Calculated properties

* reaction AlH(hfac)* → Al(hfac)* + H* on Cu(111), hfac: hexafluoroacetylacetonate: rev-vdW-DF2 transition-state Al–H bond length for the bond being broken 2.04 angstrom, modulus of the imaginary harmonic frequency of the transition structure on a rigid slab 370 cm-1, Bader charge on the adsorbate in the transition state (net) 0.45 e, zero-point energy correction to the forward activation energy -0.07 eV
* decomposition of chemisorbed or physisorbed AlH(CH<sub>3</sub>)Cl to surface-bound Al(CH<sub>3</sub>)Cl and H on Al/Ru-terminated RuAl(110): rev-vdW-DF2 transition-state Al–H bond length for the bond being broken 2.28 angstrom, modulus of the imaginary harmonic frequency of the transition structure on a rigid slab 336 cm-1, Bader charge on the adsorbate in the transition state (net) 0.33 e, zero-point energy correction to the forward activation energy -0.05 eV
* elementary step AlH(CH<sub>3</sub>)<sub>2</sub>* → Al(CH<sub>3</sub>)<sub>2</sub>* + H* on NiAl(110) (Al/Ni termination, PF<sub>3</sub> precoverage 3.2 nm⁻²), in-plane cell area 0.94 nm²: rev-vdW-DF2 transition-state Al–H bond length for the bond being broken 2.19 angstrom, modulus of the imaginary harmonic frequency of the transition structure on a rigid slab 196 cm-1, Bader charge on the adsorbate in the transition state (net) 0.27 e, zero-point energy correction to the forward activation energy -0.06 eV
* reaction AlH3(N(CH3)3)* → AlH2(N(CH3)3)* + H* on Al-terminated γ-TiAl(110) precovered with 7.3 Br per nm², in-plane cell area 1.37 nm²: rev-vdW-DF2 (remark: the layer has a lower arrangement that the search missed; the surface itself rearranges; counts from the reactant's rearranged layer; the top may be too high, as its layer is in a higher form than the reactant's; may include a further rebuilding of the surface) transition-state Al–H bond length for the bond being broken 2.17 angstrom, modulus of the imaginary harmonic frequency of the transition structure on a rigid slab 357 cm-1, Bader charge on the adsorbate in the transition state (net) -0.08 e, zero-point energy correction to the forward activation energy -0.06 eV